First-principles data

According to r2SCAN ΔSCF on r2SCAN+rVV10 geometries, an O atom (in ClMoO2; bonded to Mo, and to Sn of the surface) of the adsorbed product of the step MoO2Cl2 → MoO2Cl* + Cl* on bare rutile SnO2(110) (coverage 0.78 per nm²) (remark: not checked against measurements; the product may have lower forms) has an initial-state part of the O 1s shift (relative to O bonded to Mo in gaseous MoO2Cl2) of 0.43 eV. According to r2SCAN ΔSCF on r2SCAN+rVV10 geometries, an O atom (bonded to H and C; donating an H bond to N) of intact adsorbed acetic acid on pristine TiN(100) (at a coverage of 0.86/nm²) (remark: not checked against measurements) has an initial-state part of the O 1s shift (relative to O bonded to H and C in gaseous AcOH, after adding the adsorbate-free surface's work function) of -0.31 eV. According to r2SCAN ΔSCF on r2SCAN+rVV10 geometries, an O atom (bonded to H and C) of intact adsorbed HCOOH on dried amorphous SiO2, with strained, exposed Si and 1.4 free OH per nm² (coverage 0.69 per nm²) (remark: its lab check passed, but had no case like this; one small patch, and a learned potential made the glass; the surface is metastable, as it has a lower form; at best metastable, as a reacted form is lower) has an initial-state part of the O 1s shift (relative to the substrate's own line) of 3.72 eV. According to r2SCAN ΔSCF on r2SCAN+rVV10 geometries, an O atom (in Cl2MoO2; bonded to Mo) of reacted MoO2Cl2 (inserted into a surface Si-Si bond) on (2×1)-reconstructed Si(100) surface with one Si–OH and one Si–H per dimer, all Si–OH on the same side of the row (at a coverage of 0.85/nm²) (remark: not checked against measurements; other products may be lower) has an initial-state part of the O 1s shift (relative to O bonded to Mo in gaseous MoO2Cl2) of -0.32 eV. At the PBEsol ΔSCF on HSE06 geometries level, an O atom (bonded to 2 Si at 1.62 to 1.64 Å with an angle of 144°; 3.5 Å from the defect's centre; 2.8 Å into the Si from the interface) at a regular Si-Si bond with added H (charge 0; spin moment 1 μB; 1.8 Å into the Si from the interface) in a stack of SiO2 on Si(001) (model 2) (remark: atoms' shifts narrowly missed their lab check; one small model of the interface; atoms move off their sites; the passivant doesn't stay bonded at the defect; the named bond stays whole, and another breaks) shows an initial-state part of the O 1s shift (relative to the same atom without the defect) of -0.39 eV and a final-state (screening) part of the O 1s shift (relative to the same atom without the defect) of 0.29 eV. According to r2SCAN ΔSCF on r2SCAN+rVV10 geometries, an O atom (in C9H17N2O3Zr; bonded to 2 O) of the adsorbed product of the step O-Zr(C5H5)(NMe2)2* + O3 → O-Zr(NMe2)2(C5H5O3)* (earlier: ZrCp(NMe2)3 binds at O-H and loses NMe2 as HNMe2) on hydroxylated (-111) surface of monoclinic ZrO2 with 4.5 bridging OH groups per nm² (at a coverage of 0.75/nm²) (remark: not checked against measurements; the product may have lower forms) has an initial-state part of the O 1s shift (relative to O bonded to 2 O in gaseous O3) of -5.52 eV. According to r2SCAN ΔSCF on r2SCAN+rVV10 geometries, an O atom (in a molecule with no bond to the surface; bonded to H and O; accepting an H bond from O, donating an H bond to O; one of 2 alike) of intact adsorbed H2O2 on amorphous Al2O3 surface at a coverage of 7.2 OH per nm² (at a coverage of 0.90/nm²) (remark: one small patch, and a learned potential made the glass; the surface is metastable, as it has a lower form) has an initial-state part of the O 1s shift (relative to the substrate's own line) of 2.06 eV. At the r2SCAN ΔSCF on r2SCAN+rVV10 geometries level, an O atom (bonded to Mo, and to Mg of the surface; O-Mo 1.72 Å, O-surface Mg 2.13 Å) of intact adsorbed MoO2Cl2 on pristine MgO(100) (at a coverage of 0.71/nm²) (remark: not checked against measurements; a bond of the surface opens) shows an initial-state part of the O 1s shift (relative to O bonded to Mo in gaseous MoO2Cl2) of -1.75 eV. At the r2SCAN ΔSCF on r2SCAN+rVV10 geometries level, an O atom (in C2H5O3Zn; bonded to O and C) of the adsorbed product of the step O-ZnEt* + O3 → O-Zn(CH2CH2-OOOH)* (earlier: ZnEt2 binds at O-H and loses Et as C2H6) on hydroxylated wurtzite ZnO(0001), with 5.6 bridging OH per nm² (coverage 0.92 per nm²) (remark: its lab check passed, but had no case like this; the slab has an unscreened polarization field; the slab's own field lowers the top's lines by roughly 0.2 eV against the substrate's; the product may have lower forms) shows an initial-state part of the O 1s shift (relative to the substrate's own line) of 2.98 eV. At the PBEsol ΔSCF on HSE06 geometries level, an O atom (bonded to 2 Si at 1.63 to 1.67 Å with an angle of 130°; 3.3 Å from the defect's centre; 1.1 Å into the amorphous SiO2 from the Si/SiO2 interface at the channel's lower face) at a Si dangling bond (backed by three Si) (charge 0; spin moment 1 μB; 0.6 Å into the Si from the Si/SiO2 interface at the channel's lower face) in a stack of HfO2/SiO2 on Si(001) (model 2) (remark: atoms' shifts narrowly missed their lab check; one small model of the interface) shows an initial-state part of the O 1s shift (relative to the mean line inside the amorphous SiO2 on the channel's upper face without the defect) of -0.24 eV and a final-state (screening) part of the O 1s shift (relative to the mean line inside the amorphous SiO2 on the channel's upper face without the defect) of -0.77 eV. According to PBEsol ΔSCF on HSE06 geometries, an O atom (bonded to 3 Hf at 2.02 to 2.40 Å; 3.8 Å from the defect's centre; 4.3 Å into the amorphous HfO2 from the interface) at a regular Hf atom (as a self-trapping site) (charge -1; spin moment 1 μB; 2.0 Å into the amorphous HfO2 from the interface) in a stack of amorphous HfO2 on amorphous SiO2 (remark: atoms' shifts narrowly missed their lab check; one small model of the interface; includes a wider rearrangement of the stack) has an initial-state part of the O 1s shift (relative to the mean line inside the amorphous HfO2 without the defect) of -0.50 eV and a final-state (screening) part of the O 1s shift (relative to the mean line inside the amorphous HfO2 without the defect) of -0.19 eV. According to r2SCAN ΔSCF on r2SCAN+rVV10 geometries, an O atom (bonded to Mo, and to Al of the surface) of intact adsorbed MoO2Cl2 on pristine AlN(10-10) (at a coverage of 1.08/nm²) (remark: not checked against measurements; partly dissociated, with a bond stretched by over 18%; at best metastable, as a reacted form is lower) has an initial-state part of the O 1s shift (relative to O bonded to Mo in gaseous MoO2Cl2) of -0.74 eV. According to r2SCAN ΔSCF on r2SCAN+rVV10 geometries, a surface O atom (bonded to H and 3 La; 0.2 Å below the adsorbate-free surface's top heavy atom) beside the adsorbed product of the step O-H* + MoO2Cl2 → O-MoO2Cl* + HCl on hydroxylated hexagonal La2O3(0001), with 10.0 OH per nm² (coverage 0.83 per nm²) (remark: its lab check passed, but had no case like this; one of several forms of this termination; the surface is metastable, as it has a lower form; the substrate's O line converged slowly; the product may have lower forms) has an initial-state part of the O 1s shift (relative to the substrate's own line) of 0.85 eV. According to r2SCAN ΔSCF on r2SCAN+rVV10 geometries, an O atom (bonded to N and Si of the surface) of adsorbed atomic O on a-Si3N4 surface at coverages of 4.3 nm⁻² for NH2 and 4.3 nm⁻² for NH (at a coverage of 0.86/nm²) (remark: not checked against measurements; one small patch, and a learned potential made the glass; the surface is metastable, as it has a lower form; a bond of the surface opens) has an initial-state part of the O 1s shift (relative to O bonded to 2 H in gaseous H2O) of -0.59 eV. At the r2SCAN ΔSCF on r2SCAN+rVV10 geometries level, an O atom (bonded to H and C, and to Co of the surface) of intact adsorbed iPrOH on clean Co(0001) (at a coverage of 1.19/nm²) (remark: not checked against measurements) shows an initial-state part of the O 1s shift (relative to O bonded to H and C in gaseous iPrOH, after adding the adsorbate-free surface's work function) of 2.28 eV. At the r2SCAN ΔSCF on r2SCAN+rVV10 geometries level, an O atom (bonded to N, and to Hf of the surface) of intact adsorbed N2O on bare (-111) surface of monoclinic HfO2 (at a coverage of 0.76/nm²) (remark: not checked against measurements) shows an initial-state part of the O 1s shift (relative to O bonded to N in gaseous N2O) of 1.00 eV. According to r2SCAN ΔSCF on r2SCAN+rVV10 geometries, an O atom (in ClMoO2; bonded to Mo, and to Si of the surface) of reacted MoO2Cl2 (split into ClMoO2 (on Ge and Si) and Cl (on Si)) on p(2×2) asymmetric-dimer phase of clean Si0.5Ge0.5(100) (at a coverage of 0.82/nm²) (remark: not checked against measurements; one random arrangement of the alloy; other products may be lower) has an initial-state part of the O 1s shift (relative to O bonded to Mo in gaseous MoO2Cl2) of -0.33 eV. According to PBEsol ΔSCF on HSE06 geometries, an O atom (bonded to 2 Si at 1.61 Å with an angle of 149°; 3.2 Å from the defect's centre; 0.8 Å into the amorphous SiO2 from the interface) at a Si dangling bond (backed by two Si and one Ge, a model of the Pb1 centre) (charge 0; spin moment 1 μB; 1.0 Å into the Si0.75Ge0.25 from the interface) in a stack of SiO2 on strained Si0.75Ge0.25(001) lattice-matched in plane to Si (remark: atoms' shifts narrowly missed their lab check; one small model of the interface; the alloy is an ordered stand-in) has an initial-state part of the O 1s shift (relative to the same atom without the defect) of -0.04 eV and a final-state (screening) part of the O 1s shift (relative to the same atom without the defect) of -0.04 eV.